Relaxed structures from a DFT study of an O vacancy near the interface of Al2O3 on Al0.25Ga0.75N(0001)

They can include metastable forms and reference structures, such as a clean host or a free molecule. Learned potentials proposed many of the starting structures, and made any amorphous part.

A reaction's end (Al71Ga56H6N75O78, charge +2), relaxed in r2SCAN:
286
Lattice="11.4785 0 0 -0.4415 11.47 0 -0.3357 -0.4538 23.5157" pbc="T T T"
N 3.484 0.893 0.008
N 5.572 3.184 0.032
N 2.527 4.006 0.115
N 10.945 4.796 0.141
N 7.837 5.497 0.072
N 0.794 10.091 0.062
N 0.351 1.685 0.204
N 8.723 2.401 0.166
N 4.698 6.294 0.212
N 6.908 8.596 0.184
N 6.529 0.167 0.317
N 1.726 7.083 0.288
N 10.029 7.848 0.347
N 3.935 9.33 0.253
N 9.105 10.925 0.333
Al 5.169 1.459 0.73
Ga 2.174 2.185 0.728
Ga 7.349 3.722 0.704
Ga 10.474 3.004 0.774
Ga 4.314 4.468 0.779
Ga 1.219 5.258 0.823
Ga 9.563 6.003 0.832
Ga 6.531 6.767 0.79
Ga 2.557 10.628 0.765
Ga 10.95 11.341 0.813
Al 8.277 0.721 0.892
Al 3.474 7.577 0.86
Ga 0.347 8.354 0.866
Ga 8.653 9.098 0.912
Al 5.654 9.839 0.862
N 5.167 1.396 2.671
N 2.15 2.172 2.702
N 10.515 2.97 2.721
N 7.393 3.728 2.694
N 4.311 4.491 2.733
N 6.518 6.799 2.743
N 3.393 7.56 2.744
N 5.655 9.893 2.748
N 2.548 10.671 2.724
N 8.237 0.684 2.767
N 1.238 5.304 2.771
N 9.609 6.013 2.779
N 0.391 8.306 2.804
N 8.719 9.092 2.825
N 10.946 11.372 2.755
Al 6.499 0.183 3.34
Al 3.439 0.934 3.338
Ga 5.634 3.195 3.325
Ga 0.365 1.697 3.362
Ga 8.732 2.475 3.36
Ga 2.544 3.976 3.354
Ga 10.949 4.747 3.394
Ga 7.828 5.504 3.367
Ga 4.748 6.285 3.361
Al 1.68 7.045 3.388
Ga 10.066 7.808 3.392
Ga 6.947 8.581 3.41
Ga 3.865 9.365 3.352
Ga 0.805 10.115 3.402
Ga 9.162 10.892 3.398
N 6.524 0.176 5.24
N 3.406 0.897 5.259
N 0.32 1.72 5.326
N 8.789 2.476 5.319
N 5.646 3.216 5.285
N 2.544 3.978 5.311
N 7.818 5.544 5.322
N 4.796 6.313 5.322
N 1.668 7.032 5.289
N 10.041 7.835 5.345
N 3.843 9.384 5.306
N 0.83 10.122 5.35
N 10.934 4.705 5.357
N 6.995 8.561 5.362
N 9.179 10.835 5.352
Ga 8.291 0.677 5.915
Ga 5.181 1.427 5.892
Ga 2.104 2.193 5.949
Al 10.51 2.956 5.949
Ga 7.42 3.732 5.911
Ga 4.32 4.506 5.895
Ga 9.613 6.025 5.929
Al 6.535 6.806 5.908
Ga 3.431 7.581 5.923
Ga 0.353 8.323 5.944
Al 8.742 9.082 5.932
Ga 5.639 9.865 5.909
Al 2.556 10.629 5.922
Ga -0.082 -0.087 5.961
Ga 1.226 5.256 5.964
N 5.175 1.442 7.845
N 4.271 4.495 7.847
N 6.545 6.806 7.799
N 8.773 9.09 7.835
N 2.579 10.602 7.827
N -0.039 -0.06 7.928
N 8.301 0.701 7.877
N 2.073 2.235 7.945
N 10.51 2.902 7.87
N 7.45 3.698 7.868
N 9.634 6.01 7.884
N 3.439 7.622 7.888
N 0.364 8.309 7.902
N 5.601 9.87 7.861
N 1.258 5.228 7.96
Al 8.755 2.442 8.447
Ga 5.64 3.232 8.416
Ga 4.772 6.299 8.407
Ga 6.98 8.615 8.429
Ga 6.52 0.188 8.477
Ga 3.415 0.915 8.488
Al 0.343 1.683 8.528
Al 2.577 3.979 8.495
Ga 10.917 4.711 8.514
Ga 7.849 5.521 8.453
Ga 1.689 7.054 8.528
Ga 10.079 7.792 8.518
Al 3.874 9.381 8.465
Ga 0.828 10.083 8.537
Ga 9.207 10.882 8.486
N 8.779 2.456 10.336
N 4.79 6.278 10.332
N 6.485 0.202 10.441
N 5.618 3.266 10.356
N 7.821 5.532 10.409
N 6.968 8.694 10.371
N 3.888 9.427 10.37
N 9.234 10.884 10.443
N 3.395 0.884 10.465
N 0.321 1.671 10.494
N 2.647 4.001 10.454
N 10.885 4.675 10.521
N 1.716 7.029 10.538
N 10.096 7.756 10.487
N 0.885 10.023 10.519
Ga 7.416 3.711 10.889
Ga 1.234 5.221 10.932
Ga 6.526 6.868 10.946
Ga 5.157 1.505 10.987
Ga 2.112 2.21 11.002
Al 10.452 2.891 11.023
Al 4.416 4.559 10.964
Ga 3.534 7.613 10.955
Ga 8.773 9.112 10.99
Al 5.635 9.911 10.966
Ga -0.034 -0.204 11.139
Ga 8.291 0.678 11.053
Ga 9.532 6.011 11.146
Al 2.587 10.602 11.105
Ga 0.367 8.245 11.222
H 8.293 0.685 12.589
O 7.352 3.398 12.737
O 4.803 4.749 12.726
H -0.161 4.87 12.73
O 6.685 7.334 12.722
O 4.017 7.545 12.734
O 5.448 9.929 12.725
O 4.797 2.014 12.814
O 0.778 5.087 12.835
O 9.129 9 12.828
O 10.368 2.804 12.878
O 2.665 10.811 12.927
O 1.94 2.282 12.959
O 9.05 6.09 13.02
O -0.173 10.724 12.961
O 0.259 7.89 13.199
Al 8.233 7.678 13.538
Al 5.72 3.386 13.605
Al 4.136 6.08 13.699
Al 5.43 8.312 13.681
Al 0.41 2.562 13.822
Al 8.686 2.833 13.784
Al 4.255 10.689 13.797
Al 10.622 9.258 13.933
Al 3.421 2.107 13.958
Al 0.803 6.419 14.11
Al 1.204 11.187 14.138
O 2.563 6.099 14.453
O 8.621 1.255 14.633
H 10.858 5.376 14.554
O 7.015 8.563 14.748
O 5.432 0.45 14.829
O 0.296 1.008 14.769
O 4.201 3.461 14.848
Al 9.228 5.708 14.819
O 5.172 6.771 14.906
O 4.323 9.298 14.861
O 9.562 7.562 15.004
O 2.955 0.776 15.062
O 6.748 2.912 15.06
O 9.09 3.943 15.073
O 9.502 10.207 15.149
O 0.739 9.812 15.177
Al 10.085 0.467 15.258
O 0.699 3.408 15.322
Al 6.975 1.073 15.444
O 7.533 5.819 15.621
Al 8.006 9.557 15.853
O 0.733 6.261 16.016
Al 6.529 7.249 16.026
Al 7.455 4.11 16.235
Al -0.207 4.73 16.227
Al 2.467 6.378 16.215
Al 4.417 0.778 16.399
O 7.226 11.013 16.394
Al 4.044 9.042 16.549
Al 0.545 2.027 16.624
Al 4.303 3.854 16.586
O 2.512 8.104 16.649
O 10.334 1.36 16.73
O 9.846 5.71 16.833
Al 1.005 9.157 16.774
Al 9.633 7.487 16.91
O 6.106 1.345 17.04
O 7.982 8.187 16.991
O 3.772 2.292 17.211
O 5.889 4.386 17.242
O 3.16 5.118 17.212
O 5.307 7.944 17.215
O 10.838 8.737 17.303
O 3.917 10.661 17.292
O -0.11 3.51 17.554
O 8.509 3.73 17.667
Al 7.121 0.289 17.935
O 1.445 1.236 17.899
Al 9.577 2.38 17.96
O 1.564 9.794 18.367
O 8.484 1.094 18.61
Al 9.068 5.265 18.596
O 9.686 7.12 18.861
Al 5.048 7.574 18.941
Al 3.389 2.276 18.953
Al 10.26 9.212 18.976
Al 1.508 -0.082 19.082
Al 5.88 4.558 19.078
O 5.872 10.696 19.083
O 2.121 3.577 19.218
Al 2.87 5.245 19.217
O 4.599 5.902 19.235
O 1.58 6.553 19.193
O 3.709 8.706 19.229
O 8.658 10.022 19.179
Al 4.051 10.552 19.224
O -0.65 10.919 19.168
O 10.56 2.073 19.436
Al 0.272 3.397 19.363
O 3.374 0.527 19.453
O 10.626 4.862 19.495
Al 1.91 8.358 19.514
Al 9.834 0.387 19.564
O 4.856 3.174 19.575
O 7.515 5.13 19.575
Al -0.245 6.592 19.741
Al 7.091 9.595 19.718
O 6.479 8 19.795
O 0.09 8.424 19.958
O 1.567 -0.356 21.007
O 2.998 5.086 21.147
O 6.722 1.988 21.233
O 0.528 3.547 21.218
O 3.944 10.512 21.172
O 9.288 0.531 21.281
O 2.026 8.547 21.329
O 3.384 2.214 21.381
O 5.771 4.701 21.417
Al 5.248 2.853 21.478
O 8.926 3.772 21.476
Al 7.575 5.053 21.543
O 10.789 6.29 21.483
O 7.219 9.676 21.485
Al 3.155 0.372 21.559
O 8.002 6.847 21.605
O 4.799 7.554 21.577
O 9.998 9.198 21.618
Al 0.456 9.513 21.639
Al 8.334 2.04 21.795
Al 2.226 3.577 21.754
Al 10.575 4.466 21.765
Al 6.604 7.993 21.76
Al 4.435 5.819 21.871
Al 3.642 8.908 21.909
Al 9.601 7.469 22.046
Al 8.727 10.399 22.033
H 0.005 1.209 22.698
H 6.23 -0.304 22.807
H 1.358 6.652 22.784

A reaction's end (Al71Ga56H6N75O78, charge +2), relaxed in r2SCAN:
286
Lattice="11.4785 0 0 -0.4415 11.47 0 -0.3357 -0.4538 23.5157" pbc="T T T"
N 3.48 0.884 0.01
N 5.571 3.178 0.029
N 2.523 3.998 0.092
N 10.944 4.786 0.123
N 7.833 5.488 0.065
N 0.793 10.088 0.067
N 0.349 1.677 0.203
N 8.723 2.393 0.176
N 4.7 6.287 0.211
N 6.907 8.587 0.182
N 3.929 9.322 0.248
N 6.528 0.16 0.315
N 1.725 7.079 0.281
N 10.029 7.838 0.342
N 9.102 10.918 0.338
Al 5.166 1.451 0.73
Ga 2.172 2.183 0.723
Ga 7.347 3.716 0.708
Ga 10.477 2.999 0.774
Ga 4.306 4.462 0.771
Ga 1.219 5.251 0.807
Ga 9.566 5.993 0.824
Ga 6.529 6.76 0.791
Ga 2.555 10.621 0.772
Ga 10.948 11.336 0.819
Al 8.274 0.712 0.898
Al 3.473 7.571 0.86
Ga 0.347 8.348 0.865
Ga 8.653 9.088 0.914
Al 5.65 9.832 0.859
N 5.168 1.394 2.669
N 2.152 2.171 2.697
N 10.516 2.969 2.719
N 7.393 3.726 2.693
N 4.311 4.489 2.724
N 6.519 6.798 2.741
N 3.394 7.559 2.741
N 5.654 9.89 2.745
N 2.549 10.668 2.727
N 8.237 0.681 2.771
N 1.239 5.303 2.758
N 9.61 6.011 2.771
N 0.391 8.304 2.8
N 8.72 9.088 2.825
N 10.947 11.369 2.758
Al 6.498 0.181 3.342
Al 3.44 0.933 3.338
Ga 5.632 3.193 3.323
Ga 2.545 3.976 3.347
Ga 0.368 1.695 3.361
Ga 8.733 2.474 3.36
Ga 10.952 4.748 3.387
Ga 7.83 5.505 3.365
Ga 4.748 6.283 3.36
Al 1.68 7.044 3.384
Ga 10.068 7.806 3.392
Ga 6.947 8.581 3.413
Ga 3.866 9.363 3.357
Ga 0.806 10.111 3.405
Ga 9.162 10.889 3.4
N 6.527 0.178 5.242
N 3.41 0.897 5.257
N 0.324 1.721 5.321
N 8.791 2.479 5.319
N 5.646 3.219 5.281
N 2.548 3.982 5.3
N 10.938 4.712 5.347
N 7.819 5.551 5.316
N 4.8 6.318 5.319
N 1.672 7.038 5.284
N 10.045 7.841 5.344
N 3.846 9.387 5.309
N 6.998 8.566 5.364
N 0.833 10.122 5.351
N 9.181 10.838 5.353
Ga 8.294 0.679 5.915
Ga 5.183 1.43 5.892
Ga 2.111 2.199 5.944
Al 10.517 2.963 5.94
Ga 7.419 3.741 5.904
Ga 4.321 4.511 5.893
Ga 9.616 6.03 5.924
Al 6.538 6.811 5.91
Ga 3.433 7.583 5.928
Al 8.746 9.086 5.937
Ga 5.641 9.869 5.915
Al 2.557 10.632 5.927
Ga -0.078 -0.086 5.96
Ga 1.232 5.261 5.956
Ga 0.357 8.325 5.952
N 5.181 1.446 7.846
N 4.276 4.504 7.842
N 6.552 6.817 7.801
N 8.779 9.101 7.842
N 2.58 10.608 7.831
N -0.035 -0.056 7.925
N 8.308 0.71 7.881
N 2.084 2.242 7.933
N 10.521 2.914 7.855
N 7.448 3.714 7.857
N 1.269 5.238 7.937
N 9.638 6.02 7.872
N 3.444 7.63 7.892
N 0.369 8.314 7.912
N 5.604 9.88 7.87
Al 8.761 2.466 8.417
Ga 5.64 3.241 8.411
Ga 4.779 6.307 8.41
Ga 6.985 8.625 8.437
Ga 6.525 0.198 8.482
Ga 3.418 0.921 8.489
Al 0.355 1.689 8.51
Al 2.579 3.991 8.494
Ga 10.934 4.732 8.499
Ga 7.859 5.533 8.456
Ga 1.695 7.051 8.54
Ga 10.081 7.795 8.526
Al 3.876 9.389 8.474
Ga 9.217 10.89 8.493
Ga 0.829 10.091 8.551
N 8.786 2.5 10.297
N 4.802 6.288 10.334
N 5.617 3.273 10.35
N 2.653 4.013 10.438
N 7.838 5.547 10.415
N 6.977 8.711 10.378
N 3.891 9.441 10.379
N 6.505 0.222 10.463
N 3.404 0.889 10.466
N 0.338 1.683 10.459
N 10.904 4.701 10.479
N 1.724 7.028 10.546
N 10.092 7.757 10.493
N 0.878 10.041 10.537
N 9.24 10.903 10.464
Al 10.479 2.925 10.947
Ga 7.408 3.735 10.874
Ga 6.54 6.881 10.949
Ga 8.314 0.724 10.987
Ga 5.156 1.519 10.997
Ga 2.123 2.221 10.992
Al 4.414 4.567 10.959
Ga 1.229 5.219 10.998
Ga 3.539 7.621 10.959
Ga 8.784 9.119 11.005
Al 5.64 9.923 10.976
Al 2.585 10.613 11.127
Ga -0.023 -0.165 11.172
Ga 9.565 5.993 11.176
Ga 0.369 8.248 11.207
H 8.414 0.948 12.531
O 7.339 3.372 12.727
O 4.825 4.747 12.722
O 6.708 7.353 12.721
O 4.053 7.553 12.732
O 5.456 9.951 12.732
O 4.787 2.014 12.828
O 10.418 2.841 12.779
O 9.155 9.005 12.845
O 1.926 2.359 12.948
O 0.907 4.988 12.854
O 2.656 10.836 12.938
O 9.03 6.062 13.042
O -0.199 10.805 13.007
O 0.261 7.875 13.155
Al 8.746 2.63 13.514
Al 0.536 3.36 13.508
Al 8.262 7.669 13.543
Al 5.713 3.379 13.61
Al 4.172 6.084 13.69
Al 5.454 8.331 13.68
Al 4.243 10.707 13.805
Al 3.384 2.126 13.948
Al 10.666 9.282 13.937
Al 0.841 6.387 14.01
Al 1.609 -0.223 14.22
O 2.608 6.13 14.45
H 10.891 5.369 14.533
O 8.633 1.22 14.616
O 5.475 0.435 14.836
Al 9.279 5.684 14.824
O 7.035 8.555 14.754
O 4.149 3.484 14.851
O 9.089 3.814 14.896
O 5.209 6.756 14.91
O 4.341 9.3 14.86
O 9.555 7.536 15.009
O 3.024 0.774 15.062
O 0.409 0.886 15.072
O 6.68 2.919 15.1
O 0.763 9.733 15.13
O 0.643 3.471 15.246
O 9.523 10.217 15.184
Al 10.158 0.488 15.268
Al 6.996 1.073 15.448
H 9.596 3.289 15.539
O 7.558 5.752 15.646
Al 8.029 9.549 15.857
O 0.769 6.378 15.965
Al 6.559 7.238 16.026
Al 2.509 6.44 16.184
Al 7.249 4.109 16.298
Al -0.01 4.822 16.293
Al 4.435 0.79 16.386
O 7.22 10.989 16.406
Al 4.08 9.062 16.549
O 10.212 1.622 16.635
Al 0.551 2.039 16.553
Al 4.212 3.861 16.591
O 2.555 8.133 16.674
Al 1.01 9.126 16.745
O 9.897 5.636 16.75
Al 9.648 7.444 16.889
O 7.996 8.157 16.986
O 6.122 1.353 17.053
O 3.761 2.285 17.229
O 3.092 5.136 17.21
O 5.324 7.94 17.218
O 5.784 4.407 17.294
O 10.838 8.713 17.288
O 3.941 10.675 17.299
O 0.145 3.597 17.545
O 8.472 3.732 17.583
Al 7.077 0.232 17.929
O 1.383 1.279 17.937
Al 9.419 2.336 18.002
O 1.537 9.792 18.351
O 8.431 1.027 18.641
Al 9.064 5.239 18.578
O 9.678 7.033 18.79
Al 5.033 7.571 18.939
Al 10.282 9.241 18.934
Al 3.404 2.263 18.979
Al 1.505 -0.07 19.063
O 5.861 10.649 19.097
O -0.66 10.94 19.14
Al 5.841 4.561 19.15
Al 2.84 5.255 19.226
O 4.565 5.904 19.246
O 1.549 6.546 19.188
O 3.689 8.698 19.233
O 8.667 9.99 19.18
Al 4.037 10.538 19.233
Al 0.297 3.354 19.323
O 2.167 3.566 19.293
O 3.36 0.51 19.444
O 10.498 2.091 19.382
O 10.608 4.813 19.482
Al 1.881 8.356 19.502
Al 9.824 0.374 19.58
O 4.877 3.133 19.602
O 7.517 5.09 19.558
Al -0.269 6.563 19.72
Al 7.099 9.559 19.716
O 6.472 7.971 19.798
O 0.051 8.405 19.933
O 1.546 -0.361 21.001
O 6.723 1.958 21.249
O 0.513 3.496 21.197
O 2.978 5.102 21.162
O 3.925 10.502 21.174
O 9.3 0.522 21.291
O 2 8.543 21.317
O 3.387 2.19 21.385
O 5.767 4.701 21.385
Al 5.248 2.822 21.491
O 8.915 3.75 21.473
Al 7.578 5.041 21.548
O 10.771 6.266 21.458
O 7.228 9.657 21.48
Al 3.138 0.358 21.567
O 8.002 6.834 21.596
O 4.79 7.55 21.578
O 10.003 9.19 21.632
Al 0.442 9.513 21.648
Al 2.219 3.562 21.718
Al 10.57 4.437 21.738
Al 8.331 2.025 21.814
Al 6.599 7.979 21.765
Al 4.426 5.816 21.872
Al 3.622 8.896 21.904
Al 9.602 7.456 22.043
Al 8.728 10.385 22.043
H 0.003 1.202 22.697
H 6.23 -0.307 22.805
H 1.362 6.649 22.776

A reaction's end (Al71Ga56H6N75O78, charge +2), relaxed in r2SCAN:
286
Lattice="11.4785 0 0 -0.4415 11.47 0 -0.3357 -0.4538 23.5157" pbc="T T T"
N 3.464 0.868 0.021
N 5.542 3.17 0.023
N 2.496 3.996 0.131
N 10.917 4.786 0.143
N 7.801 5.482 0.053
N 0.774 10.072 0.062
N 0.332 1.673 0.202
N 8.698 2.392 0.156
N 4.678 6.277 0.2
N 6.887 8.584 0.179
N 6.511 0.155 0.315
N 1.704 7.069 0.289
N 10.001 7.833 0.341
N 3.915 9.313 0.256
N 9.086 10.913 0.332
Al 5.148 1.444 0.732
Ga 2.157 2.169 0.734
Ga 7.322 3.707 0.696
Ga 10.452 2.991 0.769
Ga 4.289 4.455 0.779
Ga 1.193 5.248 0.831
Ga 9.533 5.991 0.828
Ga 6.506 6.757 0.785
Ga 2.536 10.609 0.774
Ga 10.933 11.328 0.812
Al 8.259 0.711 0.888
Al 3.455 7.561 0.86
Ga 0.323 8.338 0.864
Ga 8.633 9.088 0.913
Al 5.636 9.828 0.862
N 5.159 1.388 2.671
N 2.142 2.162 2.706
N 10.504 2.96 2.716
N 7.382 3.719 2.687
N 4.303 4.482 2.731
N 6.507 6.79 2.737
N 3.383 7.548 2.743
N 5.645 9.884 2.747
N 2.538 10.659 2.729
N 8.228 0.677 2.763
N 1.225 5.295 2.775
N 9.593 6.003 2.774
N 0.379 8.295 2.801
N 8.71 9.083 2.824
N 10.938 11.363 2.753
Al 6.492 0.176 3.34
Al 3.433 0.924 3.34
Ga 5.626 3.186 3.326
Ga 0.357 1.689 3.362
Ga 8.723 2.468 3.358
Ga 2.537 3.968 3.355
Ga 10.936 4.738 3.392
Ga 7.816 5.495 3.367
Ga 4.739 6.275 3.364
Al 1.67 7.036 3.39
Ga 10.055 7.798 3.391
Ga 6.938 8.572 3.41
Ga 3.857 9.353 3.354
Ga 0.796 10.104 3.403
Ga 9.153 10.885 3.395
N 6.528 0.173 5.239
N 3.413 0.891 5.259
N 0.323 1.718 5.325
N 8.792 2.473 5.317
N 5.651 3.212 5.284
N 2.551 3.974 5.309
N 7.817 5.54 5.321
N 4.8 6.308 5.323
N 1.67 7.027 5.289
N 10.043 7.83 5.344
N 3.845 9.376 5.305
N 9.182 10.833 5.347
N 10.934 4.701 5.354
N 6.997 8.556 5.36
N 0.833 10.115 5.35
Ga 8.295 0.675 5.915
Ga 5.188 1.425 5.896
Ga 2.113 2.189 5.948
Ga 7.425 3.727 5.915
Ga 4.328 4.5 5.901
Ga 9.614 6.019 5.928
Al 6.537 6.802 5.911
Ga 3.434 7.573 5.927
Ga 0.356 8.317 5.947
Al 8.746 9.081 5.928
Ga 5.641 9.863 5.906
Al 2.56 10.624 5.922
Ga -0.078 -0.09 5.955
Al 10.514 2.955 5.952
Ga 1.23 5.248 5.962
N 5.198 1.445 7.85
N 6.557 6.81 7.802
N 8.788 9.096 7.83
N 2.594 10.601 7.825
N -0.023 -0.055 7.918
N 8.318 0.704 7.875
N 2.099 2.233 7.938
N 10.527 2.907 7.874
N 7.469 3.698 7.873
N 4.296 4.491 7.853
N 9.643 6.007 7.881
N 3.45 7.616 7.89
N 0.378 8.303 7.908
N 5.61 9.873 7.854
N 1.274 5.219 7.951
Ga 5.666 3.233 8.435
Ga 4.786 6.297 8.414
Ga 6.992 8.626 8.422
Ga 6.54 0.185 8.481
Ga 3.441 0.914 8.487
Al 0.37 1.687 8.517
Al 8.774 2.442 8.457
Al 2.6 3.978 8.501
Ga 10.937 4.721 8.522
Ga 7.858 5.521 8.455
Ga 1.702 7.036 8.533
Ga 10.086 7.789 8.507
Al 3.888 9.377 8.464
Ga 0.841 10.088 8.529
Ga 9.226 10.89 8.482
N 8.815 2.456 10.35
N 4.809 6.28 10.341
N 6.521 0.201 10.441
N 5.67 3.27 10.383
N 2.69 3.997 10.447
N 7.824 5.542 10.413
N 6.992 8.725 10.358
N 3.905 9.42 10.364
N 9.269 10.902 10.436
N 3.447 0.88 10.466
N 0.373 1.687 10.469
N 10.901 4.701 10.528
N 1.73 7.001 10.54
N 10.104 7.753 10.48
N 0.898 10.039 10.509
Ga 7.468 3.715 10.927
Ga 6.538 6.9 10.94
Ga 5.207 1.502 10.995
Ga 2.168 2.202 10.992
Al 10.503 2.905 11.004
Al 4.457 4.559 10.983
Ga 1.252 5.185 10.998
Ga 3.541 7.61 10.953
Ga 8.805 9.131 10.964
Al 5.641 9.924 10.99
Ga -0.003 -0.163 11.136
Ga 8.321 0.676 11.074
Ga 9.526 6.014 11.148
Al 2.609 10.599 11.103
Ga 0.392 8.252 11.156
H 8.313 0.644 12.612
O 3.984 7.547 12.741
O 6.628 7.503 12.678
O 5.375 10 12.741
O 4.926 2.023 12.84
O 10.53 2.845 12.827
O 7.52 3.436 12.804
O 4.905 4.757 12.75
O 9.205 9.016 12.81
O 1.09 4.908 12.895
O 2.643 10.818 12.899
O 2.047 2.3 12.965
O 8.785 6.135 13.031
O -0.173 10.835 12.974
O 0.351 7.916 13.114
Al 8.17 7.802 13.505
Al 0.671 3.271 13.57
Al 5.854 3.403 13.632
H 10.646 6.311 13.631
H 10.856 5.591 13.663
Al 4.227 6.098 13.71
Al 5.37 8.4 13.685
Al 8.954 2.931 13.798
Al 3.522 2.114 13.944
Al 1.034 6.414 13.9
Al 10.711 9.336 13.877
Al 4.206 10.796 13.86
Al 1.675 -0.238 14.155
O 2.693 6.157 14.533
O 8.807 1.369 14.653
O 5.628 0.458 14.84
Al 8.965 5.777 14.825
O 7.016 8.647 14.753
O 4.29 3.457 14.873
O 9.663 4.169 14.922
O 5.269 6.843 14.858
O 4.253 9.342 14.88
O 3.206 0.67 14.973
O 9.456 7.497 15.028
O 0.519 0.865 15.057
O 6.923 3.006 15.119
O 0.768 9.74 15.102
O 9.544 10.203 15.118
Al 10.25 0.464 15.256
O 0.748 3.386 15.314
Al 7.142 1.123 15.453
O 0.567 6.08 15.685
O 7.439 5.723 15.775
Al 8.046 9.604 15.856
Al 6.522 7.312 16.044
Al -0.404 4.58 16.155
Al 2.26 6.316 16.231
Al 4.556 0.772 16.38
O 7.326 11.077 16.42
Al 7.186 4.087 16.497
Al 0.578 1.956 16.581
Al 4.171 3.851 16.61
Al 3.958 9.016 16.558
O 2.396 8.043 16.668
Al 0.95 9.176 16.745
O 10.351 1.29 16.788
O 9.823 5.726 16.919
Al 9.594 7.48 16.933
O 6.188 1.411 17.043
O 7.95 8.214 16.992
O 3.756 2.238 17.163
O 3.021 5.096 17.223
O 5.249 7.931 17.209
O 10.803 8.73 17.29
O 3.942 10.665 17.291
O 5.701 4.373 17.38
O -0.193 3.451 17.53
O 8.498 3.703 17.616
Al 7.151 0.311 17.954
O 1.487 1.33 18.018
Al 9.606 2.368 17.959
O 1.53 9.815 18.328
Al 9.038 5.264 18.596
O 8.476 1.132 18.659
Al 3.223 2.213 18.865
O 9.644 7.169 18.905
Al 5 7.572 18.937
Al 10.226 9.204 18.985
Al 1.487 -0.09 19.112
O 5.872 10.711 19.079
O 2.056 3.595 19.212
Al 5.757 4.545 19.237
Al 2.796 5.243 19.238
O 1.525 6.56 19.172
O 3.672 8.723 19.2
O 8.633 10.031 19.175
Al 4.052 10.561 19.225
O -0.67 10.916 19.159
O 4.506 5.919 19.264
Al 0.236 3.393 19.355
O 3.356 0.5 19.481
O 10.548 2.069 19.471
O 10.595 4.866 19.484
O 7.469 5.101 19.547
Al 1.879 8.37 19.491
Al 9.823 0.391 19.577
O 4.715 3.129 19.595
Al -0.282 6.599 19.745
Al 7.07 9.587 19.711
O 6.439 7.997 19.779
O 0.076 8.439 19.955
O 1.54 -0.381 21.016
O 6.683 2.001 21.219
O 0.493 3.547 21.222
O 2.939 5.078 21.163
O 3.936 10.497 21.183
O 9.26 0.519 21.289
O 5.724 4.691 21.338
O 2.012 8.531 21.315
O 3.316 2.183 21.44
Al 5.167 2.798 21.464
O 8.898 3.766 21.467
Al 7.548 5.036 21.537
O 10.761 6.285 21.482
O 7.199 9.659 21.478
Al 3.129 0.349 21.569
O 7.968 6.83 21.59
O 4.772 7.545 21.571
O 9.97 9.183 21.612
Al 0.435 9.489 21.64
Al 8.3 2.031 21.783
Al 2.181 3.559 21.773
Al 10.546 4.459 21.77
Al 6.576 7.982 21.756
Al 4.389 5.813 21.859
Al 3.618 8.898 21.915
Al 9.565 7.457 22.041
Al 8.703 10.386 22.034
H -0.011 1.197 22.696
H 6.207 -0.319 22.805
H 1.338 6.632 22.784
